Calculations on the etch step (*Ge)2(*GeH)GeF + HF(g) → (*Ge)(*GeH)GeF2 + *GeH (HF breaking the Ge-Ge back bond) on Ge(100)-(2×1), with one H on each dimer atom (1.28 nm² cell) with RPBE//r²SCAN+rVV10 (remark: not checked against measurements) yield an E_ads of the reactant (negative if bound) of -0.20 eV and a reaction energy from separated reactants to product of 0.43 eV.

With r²SCAN+rVV10, we obtain for the band of the bend of GaH bonded to three N (mixed with the skeletal bend at NH bonded to three Ga; one mode per cell) at the reacting site before the step H* + H* → H2(g) (at two bonded surface atoms (Ga-H and N-H)) on otherwise clean GaN(10-10) (1.3 nm² per periodic cell) a harmonic frequency ω of 643 cm^-1.

With B2GP-PLYP-D3(BJ)//ωB97X-D3(BJ), we obtain for the gas-phase dissociative ionization e⁻ + YCl2(OiPr) → YCl2 + OiPr⁺ (rearranged) + 2 e⁻ (remark: not checked against measurements) a thermodynamic threshold energy at 0 K of 10.73 eV.

With binary-encounter-Bethe (BEB) theory on Hartree-Fock orbitals with an ωB97M-V threshold, we obtain for gaseous MnOCl2 (name: dichlorooxomanganese) (remark: not checked against measurements; its ionization threshold is unsure; Hartree-Fock's electronic state may differ from DFT's) a maximum total ionisation cross section by electron impact of 9.68 Å² and an E(σ_max) for electron-impact ionization of 80 eV.